| compound | space group | functional | unit cell dimension a [Å] | b-axis lattice constant [Å] | length of lattice vector c [Å] |
|---|---|---|---|---|---|
| In2AlGaAs3Sb | Pm | DFT-PBEsol | 6.910 | 4.210 | 7.356 |